optB88-vdW//rev-vdW-DF2 gives the reaction Co(iPr-dad)2(g) + 3/2 SiH3Cl(g) → CoSi(s) + 2 CH3CH(CH3)NCCHNC(CH3)CH3(g) + 1/2 SiHCl3(g) + 4 H2(g) (iPr-dad: 1,4-diisopropyl-1,4-diazabutadiene) (remark: this method missed its lab check, putting depositions too far uphill) a reaction energy without zero-point or thermal corrections of 2.59 eV, a Gibbs free energy of reaction at 200 °C and 1 bar partial pressure of each gas of -0.83 eV, a Gibbs free energy of reaction at 300 °C and 1 bar partial pressure of each gas of -1.42 eV and a Gibbs free energy of reaction at 400 °C and 1 bar partial pressure of each gas of -2.02 eV.

LDA predicts that GaN (wurtzite), Zn content 8.33% and Ti content 8.33% of cation sites ((0001) film, equibiaxial strain 0%, one SQS realization, cell contents Ga40Zn4Ti4N48) (remark: not checked against measurements) has a unit-cell parameter a of 3.169 Å and a c of 5.137 Å.

r2SCAN-D4/SMD//B3LYP-D4 with no outer waters predicts that the formation of [Co(NH3)2(H2O)4]²⁺ from [Co(NH3)(H2O)5]²⁺ and NH3 in aqueous solution with release of H2O (remark: the same calculation in ωB97M-V/SMD missed its lab check; the method's mean absolute error on like measurements is 8.8 log units) has a base-10 logarithm of the binding constant K at 25 °C of 4.1.

rev-vdW-DF2 with HSE06 band edges predicts that Pt on Cu's site in Cu2O (Pn-3m) (with the pure elements as reservoirs) (remark: not checked against measurements) has a defect formation energy with EF halfway between the VBM and CBM of 1.07 eV and a thermodynamically stable charge state at EF = E_VBM + Eg/2 of 0.00 e.